Computed values

| Compound | System | Functional | Remark | Result |
|---|---|---|---|---|
| (-111)-oriented monoclinic HfO2 after surface hydroxylation (2.3 × 10¹⁴ terminal and 2.3 × 10¹⁴ bridging OH groups/cm²) | surface O atom (bonded to 3 Hf, and to Ti of the adsorbate; 1.2 Å below the adsorbate-free surface's top heavy atom) beside intact adsorbed Ti(OiPr)4, at a coverage of 0.57/nm² | r2SCAN ΔSCF on r2SCAN+rVV10 geometries | its lab check passed, but had no case like this | O 1s binding energy (referenced to the vacuum level of the adsorbate-free surface, calibrated to one measured line) 534.92 eV; ΔBE(O 1s) vs. the substrate peak -0.28 eV; initial-state O 1s chemical shift referenced to the substrate signal -0.21 eV; ΔBE_final(O 1s) vs. substrate peak -0.07 eV |
| hydroxylated α-Al2O3(0001) termination with 15.3 μ-OH/nm² | O atom (in a molecule with no bond to the surface; bonded to C and Si; one of 3 alike) of intact adsorbed (3-aminopropyl)triethoxysilane, at a coverage of 0.73/nm² | r2SCAN ΔSCF on r2SCAN+rVV10 geometries | its lab check passed, but had no case like this | O 1s binding energy (referenced to the vacuum level of the adsorbate-free surface, calibrated to one measured line) 537.20 eV; ΔBE(O 1s) vs. the substrate peak 2.96 eV; initial-state O 1s chemical shift referenced to the substrate signal 2.26 eV; ΔBE_final(O 1s) vs. substrate peak 0.70 eV |
| α-cristobalite SiO2(101) slab with single (Q3) silanols at a coverage of 4.9 nm⁻² | surface O atom (bonded to H and Si, and to Ta of the adsorbate; donating an H bond to O; level with the adsorbate-free surface's top heavy atom) beside intact adsorbed Ta(OMe)5, at a coverage of 0.61/nm² | r2SCAN ΔSCF on r2SCAN+rVV10 geometries | its lab check passed, but had no case like this | O 1s binding energy (referenced to the vacuum level of the adsorbate-free surface, calibrated to one measured line) 538.97 eV; ΔBE(O 1s) vs. the substrate peak 1.00 eV; initial-state O 1s chemical shift referenced to the substrate signal 0.89 eV; ΔBE_final(O 1s) vs. substrate peak 0.11 eV |
| bare (-111) surface of monoclinic ZrO2 | surface O atom (bonded to 3 Zr, and to W of the adsorbate; 0.3 Å below the adsorbate-free surface's top heavy atom) beside intact adsorbed WF6, at a coverage of 0.75/nm² | PBEsol ΔSCF on r2SCAN+rVV10 geometries | its lab check passed, but had no case like this; at best metastable, as a reacted form is lower | O 1s binding energy (referenced to the vacuum level of the adsorbate-free surface, calibrated to one measured line) 536.96 eV; ΔBE(O 1s) vs. the substrate peak 1.62 eV |
| hydroxylated wurtzite ZnO(10-10), with 3.0 terminal OH, 3.0 bridging OH and 3.0 H2O per nm² of surface | surface O atom (bonded to 3 Zn, and to Zn of the adsorbate; 1.6 Å below the adsorbate-free surface's top heavy atom) beside the adsorbed product of the step O-H* + ZnEt2 → O-ZnEt* + C2H6, at a coverage of 0.75/nm² | r2SCAN ΔSCF on r2SCAN+rVV10 geometries | its lab check passed, but had no case like this; the product may have lower forms | O 1s binding energy (referenced to the vacuum level of the adsorbate-free surface, calibrated to one measured line) 535.19 eV; ΔBE(O 1s) vs. the substrate peak 0.23 eV; initial-state O 1s chemical shift referenced to the substrate signal 0.14 eV; ΔBE_final(O 1s) vs. substrate peak 0.09 eV |